DFT results

With r²SCAN, we obtain for a complex of Be on the Al site and an interstitial H atom in AlAs (remark: Be_Al–H_i(-2) is lower with its parts further apart) a binding energy Eb (energy released on pairing) for Be_{Al}′ + H_{i}′ ⇌ (Be_{Al}-H_{i})′′ of -0.38 eV.
With HSE, we obtain for Sc on Si's site next to interstitial C in 4H-SiC [P63mc] a binding energy Eb (energy released on pairing) for EF at midgap of 1.10 eV, a binding energy Eb (energy released on pairing) for EF at the CBM of 0.11 eV and a binding energy Eb (energy released on pairing) for neutral defects of 2.19 eV.
Calculations on a complex of Ge on the Al site and O on the N site in AlN with HSE yield a binding energy Eb (energy released on pairing) for Ge_{Al}^{•} + O_{N}^{•} ⇌ (Ge_{Al}-O_{N})^{••} of -1.12 eV, a binding energy Eb (energy released on pairing) for Ge_{Al}′ + O_{N}^{•} ⇌ (Ge_{Al}-O_{N})^{×} of 2.29 eV and a binding energy Eb (energy released on pairing) for Ge_{Al}′ + O_{N}′ ⇌ (Ge_{Al}-O_{N})′′ of 1.85 eV.
Calculations on an oxygen–zirconium divacancy in ordered Hf0.5Zr0.5O2 [Pc] (ordered alloy phase) with PBE0 (remark: v_O–v_Zr(-6) may not be converged; v_Zr can rearrange into a lower defect) yield a binding energy Eb (energy released on pairing) for V_{O}′′ + V_{Zr}′′′′ ⇌ (V_{O}-V_{Zr})′′′′′′ of -0.49 eV.
Calculations on a complex of a missing Hf atom and an interstitial Li atom in monoclinic HfO2 [P21/c] with HSE (remark: the atom fills the vacancy; v_Hf(-4) may not be converged) yield a binding energy Eb (energy released on pairing) for V_{Hf}′′′′ + Li_{i}^{•} ⇌ (V_{Hf}-Li_{i})′′′ of 3.91 eV.
Calculations on a complex of Na on the Cu site and a missing Cu atom in cuprite (Cu2O) with r²SCAN yield a binding energy Eb (energy released on pairing) for Na_{Cu}^{×} + V_{Cu}′ ⇌ (Na_{Cu}-V_{Cu})′ of 0.91 eV.
Calculations on a complex of Hf on the Zr site and a missing Zr atom in baddeleyite (ZrO2) with HSE (remark: Hf_Zr–v_Zr can rearrange into a lower defect; v_Zr can rearrange into a lower defect) yield a binding energy Eb (energy released on pairing) for EF at midgap of 0.08 eV and a binding energy Eb (energy released on pairing) for EF at the CBM of 0.08 eV.
Calculations on a complex of C on the O site and Zr on the Ga site in β-Ga2O3 with r²SCAN (remark: C_O–Zr_Ga(+5) has rearranged away from the named sites; C_O–Zr_Ga(+5) may not be converged) yield a binding energy Eb (energy released on pairing) for C_{O}^{••••} + Zr_{Ga}^{•} ⇌ (C_{O}-Zr_{Ga})^{•••••} of -1.60 eV.
With HSE, we obtain for a complex of N on the O site and a missing O atom in θ-Al2O3 [C2/m] a binding energy Eb (energy released on pairing) for EF at the VBM of -1.89 eV, a binding energy Eb (energy released on pairing) for EF at midgap of 1.56 eV, a binding energy Eb (energy released on pairing) for EF at the CBM of 0.18 eV and a binding energy Eb (energy released on pairing) for neutral defects of 1.41 eV.
Calculations on C on Si's site next to P on Si's site in β-Si3N4 [P63/m] with HSE yield a binding energy Eb (energy released on pairing) for C_{Si}^{×} + P_{Si}^{•} ⇌ (C_{Si}-P_{Si})^{•} of 0.35 eV, a binding energy Eb (energy released on pairing) for C_{Si}′ + P_{Si}^{•} ⇌ (C_{Si}-P_{Si})^{×} of 1.60 eV, a binding energy Eb (energy released on pairing) for C_{Si}^{×} + P_{Si}′ ⇌ (C_{Si}-P_{Si})′ of 1.50 eV and a binding energy Eb (energy released on pairing) for C_{Si}′′ + P_{Si}′ ⇌ (C_{Si}-P_{Si})′′′ of 0.86 eV.
With HSE, we obtain for a complex of Mo on the In site and an interstitial F atom in bixbyite In2O3 (remark: Mo_In–F_i(+2) is lower with its parts further apart; F_i can rearrange into a lower defect) a binding energy Eb (energy released on pairing) for EF at midgap of 1.18 eV.
Calculations on a germanium–oxygen divacancy in rutile GeO2 with PBE0 (remark: v_Ge–v_O can rearrange into a lower defect; v_Ge(-4) may not be converged; v_Ge can rearrange into a lower defect) yield a binding energy Eb (energy released on pairing) for V_{Ge}′′′′ + V_{O}^{••} ⇌ (V_{Ge}-V_{O})′′ of 4.53 eV.